First-principles data

Nb2Cs3S11 in P21/c / r²SCAN+rVV10 / B/G: 2.79 / longitudinal wave velocity: 2.79 km s⁻¹ / S-wave velocity V_S: 1.37 km s⁻¹ / average sound velocity: 1.54 km s⁻¹ / Debye temperature: 149 K / glass limit of κ_lat: 0.33 W/m-K
C16H13Br4N in P-1 / r²SCAN + spin-orbit coupling / hole-band spin splitting: 0.00 meV / valence-band spin-splitting coefficient α: 0.00 eV Å / spin splitting Δ_CB: 0.00 meV / conduction band spin splitting parameter α_c: 0.00 eV Å
AlAg6Mg in P-6m2 / r2SCAN / density of electronic states at ε_F: 0.30 per eV per atom
Rh4Zr3Si4 in Immm / r2SCAN / perceptual lightness L*: 77 / CIELAB a* (+ red, − green): -1 / CIELAB b*: 1 / chroma (C*_ab): 2
SnRhTh in P-62m / r2SCAN / orbital-resolved DOS at E_F for Th 6d (eV⁻¹ per Th atom): 0.27 / orbital-resolved DOS at E_F for Th 5f (eV⁻¹ per Th atom): 0.065 / orbital-resolved DOS at E_F for Rh 4d (eV⁻¹ per Rh atom): 0.14 / orbital-resolved DOS at E_F for Sn 5s (eV⁻¹ per Sn atom): 0.016 / orbital-resolved DOS at E_F for Sn 5p (eV⁻¹ per Sn atom): 0.083
NH4Au(SCN)2 in C2/c / r²SCAN+rVV10 shifted to the HSE06 gap / refractive index n (λ → ∞): 2.03 / optical permittivity ε_opt: 4.12 / index of refraction at 589 nm: 2.12 / long-wavelength Δn: 0.313 / birefringence (λ = 589 nm): 0.396 / Abbe value: 15
Ag2TeCl6 in R-3 / r²SCAN+rVV10 / distance to the convex hull: 21 meV/atom / cohesive energy per atom: 2.58 eV/atom / density: 4.11 g cm⁻³ / DFT+SOC formation energy: -0.716 eV/atom
Al20V2Gd in Fd-3m / r2SCAN / density of electronic states at ε_F: 0.33 per eV per atom
Zn2Ag5Sr4 in P2/m / r2SCAN / perceptual lightness L*: 86 / CIELAB a* (+ red, − green): -2 / CIELAB b*: 5 / chroma (C*_ab): 5
CaGeSi in R-3m / r2SCAN (remark: metallic, and in good metals electrons carry most of the heat) / B/G: 1.57 / longitudinal wave velocity: 5.76 km s⁻¹ / S-wave velocity V_S: 3.38 km s⁻¹ / average sound velocity: 3.74 km s⁻¹ / Debye temperature: 395 K / glass limit of κ_lat: 0.87 W/m-K
W5V2Ti in I4/mmm / r2SCAN / plasma energy ħω_p: 6.99 eV / Fermi velocity v_F (rms): 5.63 ×10⁵ m/s / ρ_0 × λ: 6.36 ×10⁻¹⁶ Ω m² / minimum unscreened plasma frequency: 6.94 eV / maximum Drude plasma frequency: 7.09 eV / ρλ along the most favorable axis: 6.05 ×10⁻¹⁶ Ω m²
La3BC2F2 in Pnma / r2SCAN / mean net atomic charge of La from Bader analysis: 1.73 e / mean net atomic charge of B from Bader analysis: 0.94 e / mean net atomic charge of C from Bader analysis: -2.20 e / mean net atomic charge of F from Bader analysis: -0.87 e